At the rev-vdW-DF2 level, SiHCl$_2$ adsorbed on Si-terminated RhSi(011) (MnP type, axes b < a < c) carrying 8.8 preadsorbed Cl per nm² (supercell area of 1.58 nm²) (remark: the layer rearranges into a higher form than its reference, and a lower one may exist; an adsorbed state may be short-lived) shows a nearest surface Si distance from adsorbate Cl of 2.23 Å, a nearest surface Rh distance from adsorbate Si of 2.32 Å, a nearest surface Rh distance from adsorbate H of 1.83 Å, a r$_{max}$(Cl–Si), adsorbate-internal bonds of 2.35 Å and a d(Si–H) in the adsorbate of 1.61 Å.